Computed values

Task: estimate the r²SCAN+rVV10 result for ZnHfP (P4/nmm, no. 129).
Answer: mass per unit volume 9.24 g/cm^3, ΔE vs. competing phases 200 meV per atom, crystal binding energy relative to isolated atoms 4.74 eV/atom and DOS at the Fermi level 0.30 per eV per atom

Q: What does spin-polarised G₀W₀@r²SCAN+U (with r²SCAN+U's spin-orbit coupling added) give for In2MnZnCu2O6 (Pm, no. 6) (start: r²SCAN+U)?
A: The E(lowest unoccupied d) − EC (G₀W₀/r²SCAN+U, with SOC) is 4.15 eV.

Task: estimate the r²SCAN+U result for Fe2O(PO4) (C2/c).
Answer: maximum altermagnetic splitting ΔE_max 0.55 eV, average altermagnetic spin splitting 0.192 eV and energy gain of the most stable altermagnetic configuration over the lowest non-altermagnetic one 27.6 meV per magnetic atom

Q: What does r²SCAN+rVV10 give for SnLu2O4 (P2/c, no. 13)?
A: The calculated smallest direct gap is 2.08 eV.

Task: estimate the r²SCAN+rVV10 result for MoGeBi (C2/m).
Answer: mass per unit volume 9.74 g/cm^3, ΔE vs. competing phases 73 meV per atom, crystal binding energy relative to isolated atoms 4.25 eV/atom and DOS at the Fermi level 0.36 per eV per atom

Task: estimate the hybrid DFT (HSE06) result for wurtzite silver bromide.
Answer: calculated band gap 2.5 eV
Experimentally, AgBr (Fm-3m) has a band gap of 2.68 eV (indirect).

Task: estimate the r²SCAN+rVV10 result for HgMgSe2 (I-42d, no. 122).
Answer: volume per atom 27 Å3/atom

Q: What does r²SCAN+U+rVV10 give for MoVF8 (Amm2, no. 38)?
A: The volume per atom is 17 Å3/atom.

Task: estimate the DFT (r2SCAN) result for FeMn2Ge (P4/mmm, no. 123).
Answer: magnetization M 0.0 Bohr magnetons per atom

Q: What does DFT (r2SCAN) give for BaTiO (P-1)?
A: The enthalpy of formation is -1.9 eV/atom.

Task: estimate the r²SCAN+rVV10 result for cubic boron arsenide (F-43m, no. 216).
Answer: rigidity modulus 138 GPa and Young's modulus E 313 GPa
As measured, it has a shear modulus of 128 GPa (zincblende, single crystal, averaged) and a Young's modulus of 388 GPa (cubic, single crystal).

Q: What does r²SCAN+DMFT at 600 K with a fixed double counting give for Co3Sn2 (Pnma) (double counting: fixed, bands: r2scan, kelvin: 600)?
A: The proportion of states on the magnetic ions at the poorer edge of the DMFT band gap, defined as 0 if the gap is absent or set by a broad band is 0.00 %.

Q: What does DFT (r2SCAN) give for BaLa3As3S (P2/m)?
A: The enthalpy of formation is -2.0 eV/atom.

Task: estimate the DFT (r2SCAN) result for NiCo2V3Si3 (Amm2, no. 38).
Answer: mass per unit volume 6.30 g/cm^3, ΔE vs. competing phases 32 meV per atom, crystal binding energy relative to isolated atoms 5.22 eV/atom and DOS at the Fermi level 0.42 per eV per atom

Q: What does DFT (r2SCAN) give for Zn2Gd2O5 (Pca21, no. 29)?
A: The mass per unit volume is 7.21 g/cm^3, the ΔE vs. competing phases is 80 meV per atom and the crystal binding energy relative to isolated atoms is 5.51 eV/atom.

Task: estimate the r²SCAN+rVV10 result for a (010)-oriented surface of V2K2S5 (C2/c, no. 15).
Answer: vacuum work function 4.6 eV

Task: estimate the r²SCAN+U result for chromium(II) oxide (P42/mmc, no. 131).
Answer: volume per atom 12 Å3/atom

Task: estimate the DFT (r2SCAN) result for a (121)-oriented surface of CoCa4N4 (I4/m, no. 87).
Answer: surface energy per unit area 0.5 J/m^2

Task: estimate the r²SCAN+U result for titanium(III) oxide (P21, no. 4).
Answer: mass per unit volume 4.27 g/cm^3 and ΔE vs. competing phases 89 meV per atom
In experiments on Ti2O3 (corundum, R-3c), the density is 4486 kg/m³ (calculated density).

Task: estimate the r²SCAN+rVV10 result for In3BiTe6 (P-31m, no. 162).
Answer: volume per atom 37 Å3/atom

Q: What does DFT (r2SCAN) give for Hf3O4 (Imm2)?
A: The mass per unit volume is 11.15 g/cm^3, the ΔE vs. competing phases is 121 meV per atom, the crystal binding energy relative to isolated atoms is 7.50 eV/atom and the DOS at the Fermi level is 0.05 per eV per atom.

Q: What does DFT-PBEsol give for Sn2V6C (P-3m1, no. 164)?
A: The enthalpy of formation is -0.3 eV/atom.

Q: What does DFT (r2SCAN) give for Yb2LaN3 (P63/mmc, no. 194)?
A: The mass per unit volume is 9.79 g/cm^3, the ΔE vs. competing phases is 77 meV per atom, the crystal binding energy relative to isolated atoms is 5.20 eV/atom and the DOS at the Fermi level is 0.28 per eV per atom.

Q: What does r²SCAN+rVV10 give for manganese bismuth telluride (R-3m, no. 166)?
A: The net magnetic moment per magnetic atom with unconstrained spin directions is 0.00 Bohr magnetons.

Task: estimate the DFT (r2SCAN) result for OsW2C (R-3m, no. 166).
Answer: magnetization M 0.0 Bohr magnetons per atom

Task: estimate the r²SCAN+rVV10 result for B14Se5 (Cm).
Answer: rigidity modulus 64 GPa and Young's modulus E 155 GPa

Q: What does DFT (r2SCAN) give for ClO2F (P212121)?
A: The enthalpy of formation is -0.3 eV/atom.

Q: What does hybrid DFT (HSE06) give for TiNiB6N6F6 (P-3, no. 147)?
A: The calculated smallest direct gap is 1.73 eV.

Q: What does r²SCAN+rVV10 give for OsSbSe (Pbca, no. 61)?
A: The magnetization M is 0.0 Bohr magnetons per atom.

Q: What does DFT (r2SCAN) give for IrMnB (Pmc21, no. 26)?
A: The magnetization M is 0.2 Bohr magnetons per atom.

Task: estimate the DFT (r2SCAN) result for full-Heusler HfCo2Si.
Answer: magnetization M 0.5 Bohr magnetons per atom

Q: What does DFT (r2SCAN) give for W2Ta2Ba5O13 (Cmcm, no. 63)?
A: The enthalpy of formation is -2.9 eV/atom.